MnFe3 (P6_3/mmc, no. 194), iron-site ruthenium, 1 in 18 by DFT-PBEsol (remark: doubtful) -> cell length a 4.908 Å, c lattice constant 3.903 Å, average distance from the dopant site to its 12 nearest neighbors 2.467 Å, relative change in volume per atom 1.806 %
Ta5WC6 (C2/m, no. 12) by DFT-r2SCAN -> cell length a 10.43 Å, unit-cell parameter b 3.147 Å, c lattice constant 8.871 Å, calculated density 14.62 g/cm3, avg. NN distance rNN 2.206 Å, lattice angle β of the conventional cell 115.1 °
Ti4WC4N (R-3m, no. 166), nitrogen-site sulfur, 1 in 4 by DFT-r2SCAN -> cell length a 3.075 Å, c lattice constant 37.71 Å, average distance from the dopant site to its 6 nearest neighbors 2.325 Å, relative change in volume per atom 2.643 %
MgLaAgIn (F-43m), Sn substituting for In, 1 in 8 by DFT-r2SCAN -> cell length a 7.369 Å, average distance from the dopant site to its 8 nearest neighbors 3.185 Å, relative change in volume per atom 0.104 %
K2ZrTaO6 (Fm-3m, no. 225), zirconium-site hafnium, 1 in 4 by DFT-r2SCAN -> cell length a 8.166 Å, average distance from the dopant site to its 6 nearest neighbors 2.088 Å, relative change in volume per atom -0.300 %
Ca2AuGa (Amm2) by DFT-r2SCAN -> cell length a 4.514 Å, unit-cell parameter b 4.170 Å, c lattice constant 10.95 Å, calculated density 5.587 g/cm3, avg. NN distance rNN 2.879 Å, shortest interatomic contact 2.661 Å
SrCaAg (P-1) by DFT-r2SCAN -> cell length a 4.392 Å, unit-cell parameter b 6.981 Å, c lattice constant 7.782 Å, calculated density 3.667 g/cm3, avg. NN distance rNN 3.144 Å, average distance from Ag to its 8 nearest neighbors 3.238 Å
PdAl2 (Fm-3m, no. 225), aluminum-site mercury, 1 in 32 by DFT-r2SCAN -> cell length a 5.918 Å, average distance from the dopant site to its 4 nearest neighbors 2.706 Å, relative change in volume per atom 0.820 %
MgBi2O6 (P4_2/mnm, no. 136), bismuth-site gold, 1 in 8 by DFT-r2SCAN -> cell length a 4.809 Å, c lattice constant 9.730 Å, average distance from the dopant site to its 6 nearest neighbors 2.017 Å, relative change in volume per atom -1.691 %
In2GaAl3As6 (P3m1, no. 156), indium-site tin (site 2 of 2), 1 in 8 by DFT-r2SCAN -> cell length a 4.116 Å, c lattice constant 20.25 Å, average distance from the dopant site to its 4 nearest neighbors 2.626 Å, relative change in volume per atom 0.532 %
LaPdZnGe2 (I-4m2) by DFT-r2SCAN -> cell length a 4.266 Å, c lattice constant 10.63 Å, calculated density 7.829 g/cm3, avg. NN distance rNN 2.683 Å, shortest interatomic contact 2.522 Å
WAl5 (P6322), Re substituting for W, 25% Re by DFT-r2SCAN -> cell length a 4.860 Å, c lattice constant 8.801 Å, average distance from the dopant site to its 12 nearest neighbors 2.755 Å, relative change in volume per atom -0.726 %
V3Mo (Fm-3m, no. 225) by DFT-r2SCAN -> cell length a 6.043 Å, calculated density 7.489 g/cm3, avg. NN distance rNN 2.617 Å, shortest interatomic contact 2.617 Å
wolframite-type ScTaO4 (P2/c), Pb substituting for Sc, 1 in 4 by DFT-r2SCAN -> cell length a 4.875 Å, unit-cell parameter b 5.751 Å, c lattice constant 5.168 Å, average distance from the dopant site to its 6 nearest neighbors 2.288 Å, relative change in volume per atom 3.618 %
clinopyroxene MgGeO3 (C2/c), Mo substituting for Mg (site 2 of 2), 8.33% Mo by DFT-r2SCAN -> cell length a 9.624 Å, unit-cell parameter b 8.957 Å, c lattice constant 5.206 Å, average distance from the dopant site to its 6 nearest neighbors 2.134 Å, relative change in volume per atom 1.312 %
TiW7 (P-4m2, no. 115), tungsten-site hafnium (site 2 of 3), 1 in 28 by DFT-r2SCAN -> cell length a 5.078 Å, c lattice constant 5.036 Å, average distance from the dopant site to its 14 nearest neighbors 2.970 Å, relative change in volume per atom 0.849 %
BaV3O8 (R-3, no. 148), oxygen-site nitrogen (3-fold site), 1 in 24 by DFT-PBEsol -> cell length a 5.008 Å, c lattice constant 21.60 Å, average distance from the dopant site to its 2 nearest neighbors 1.752 Å, relative change in volume per atom 0.559 %
ZnGa2SiAs4 (I-42m, no. 121) by DFT-r2SCAN -> cell length a 5.637 Å, c lattice constant 11.13 Å
Y3RhGa3Si2 (P-62m, no. 189) by DFT-r2SCAN -> cell length a 6.869 Å, c lattice constant 4.199 Å, calculated density 6.146 g/cm3, avg. NN distance rNN 2.723 Å, shortest interatomic contact 2.656 Å
La3Pt2 (R-3, no. 148) by DFT-r2SCAN -> cell length a 9.133 Å, c lattice constant 17.42 Å
Sc3BiS6 (P2_1/m, no. 11) by DFT-r2SCAN -> cell length a 10.76 Å, unit-cell parameter b 3.817 Å, c lattice constant 10.89 Å, calculated density 4.229 g/cm3, avg. NN distance rNN 2.607 Å, lattice angle β of the conventional cell 109.6 °
IrPTe (Pmn2_1, no. 31) by DFT-r2SCAN -> cell length a 3.853 Å, unit-cell parameter b 4.947 Å, c lattice constant 6.070 Å, calculated density 10.07 g/cm3, avg. NN distance rNN 2.443 Å, shortest interatomic contact 2.388 Å
Ti2Nb2CN3 (P4mm, no. 99), nitrogen-site oxygen (site 3 of 3), 1 in 12 by DFT-r2SCAN -> cell length a 3.087 Å, c lattice constant 8.687 Å, average distance from the dopant site to its 6 nearest neighbors 2.300 Å, relative change in volume per atom 0.486 %
CdHgSSe (P3m1) by DFT-r2SCAN -> cell length a 4.269 Å, c lattice constant 6.975 Å, calculated density 6.396 g/cm3, avg. NN distance rNN 2.593 Å, shortest interatomic contact 2.571 Å